First-principles data

decomposition of (CH3)3CNH2* to (CH3)3CNH* + H* on the (110) surface of molybdenum precovered with ethylbenzene at 1.7 molecules per square nanometer, 1.75 nm² cell, PhEt: ethylbenzene by optB88-vdW//rev-vdW-DF2 (remark: the same calculation in rev-vdW-DF2 missed its lab check on clean surfaces' barriers; the barrier may be too high, as the path starts above the reactants' lowest state; the layer rearranges into a higher form than its reference, and a lower one may exist; the search may have missed a lower arrangement of the layer) => transition-state energy relative to the adsorbed reactant 1.03 eV
the reaction Ir(cod)(Cp)* → Ir(cyclo[CCHCHCHCH])(cod)* + H* on Ir(211) precovered with 7.7 CO per nm², 1.82 nm² cell, cod: 1,5-cyclooctadiene by rev-vdW-DF2 (remark: this method missed its lab check on clean surfaces' barriers; the saddle has no imaginary mode on a rigid slab; the barrier may be too low, as DFT didn't follow the whole path) => transition-state energy relative to the adsorbed reactant 0.89 eV
dissociation of adsorbed HCOOH into CHOH* and O* on Ru(10-15) carrying 0.6 p-cymene per nm², 1.69 nm² cell, cymene: p-cymene by r2SCAN+rVV10//rev-vdW-DF2 (remark: the same calculation in rev-vdW-DF2 missed its lab check on clean surfaces' barriers; an adsorbed state may be short-lived; the barrier may be far too high, as the path may not begin at the reactant's lowest pose; the search may have missed a lower arrangement of the layer) => transition-state energy relative to the adsorbed reactant 1.01 eV
surface dissociation step CH3CH2CH2* + * → CH3CHCH2* + H* on Hf/N-terminated HfN(100) by rev-vdW-DF2 (remark: this method missed its lab check) => transition-state energy relative to the adsorbed reactant 0.98 eV
reaction cyclo[CCCH2CHCHCHCHCH]* → cyclo[CCCH2CCHCHCHCH]* + H* on Al/Cu-terminated θ-CuAl2(101) by rev-vdW-DF2 (remark: this method missed its lab check) => transition-state energy relative to the adsorbed reactant 1.71 eV
the reaction CH3C(O)CHC(CH2)O* → CH2C(O)CHC(CH2)O* + H* on Rh(100) by r2SCAN+rVV10//rev-vdW-DF2 (remark: the same calculation in rev-vdW-DF2 missed its lab check) => transition-state energy relative to the adsorbed reactant 0.20 eV
surface step AlH2(N(CH3)3)* → AlH(N(CH3)3)* + H* on the Al/Ru-terminated RuAl(110) surface by rev-vdW-DF2 (remark: this method missed its lab check) => transition-state energy relative to the adsorbed reactant 0.02 eV
the reaction CoCp(CO)2* → Co(cyclo[CCHCHCHCH])(CO)2* + H* on Si-terminated CoSi2(111) precovered with 8.1 Cl per nm², 1.49 nm² cell by rev-vdW-DF2 (remark: this method missed its lab check on clean surfaces' barriers; the surface itself rearranges; the layer rearranges into a higher form than its reference, and a lower one may exist) => transition-state energy relative to the adsorbed reactant 2.40 eV, transition-state level on the energy profile, with the gas-phase reactant as zero 1.93 eV
SiBrCl2(ads) → SiBrCl(ads) + Cl(ads) on tetragonal MoSi2(110) (Mo/Si termination) by RPBE//rev-vdW-DF2 => transition-state energy relative to the adsorbed reactant 0.12 eV
reaction Al(CH3CH(CH2)CH3)3* → Al(CH3CH(CH2)CH3)2* + CH3CH(CH2)CH3* on Al/Ni-terminated NiAl(110) precovered with 2.4 Me-amd per nm², 1.64 nm² cell, Me-amd: N,N'-dimethylacetamidinate by RPBE//rev-vdW-DF2 (remark: it may split as it lands; the layer rearranges into a higher form than its reference, and a lower one may exist; the reactant is unbound in this method, so this means little) => transition-state energy relative to the adsorbed reactant 3.78 eV
step in which adsorbed cyclo[CHCHCHCHCHCHCHCH] gives up H to the Al/Cu-terminated η2-CuAl(001) surface (axes b < c < a), leaving cyclo[CCHCHCHCHCHCHCH]* by r2SCAN+rVV10//rev-vdW-DF2 (remark: the same calculation in rev-vdW-DF2 missed its lab check; a much lower path may exist) => transition-state energy relative to the adsorbed reactant 2.02 eV, transition-state level on the energy profile, with the gas-phase reactant as zero -0.70 eV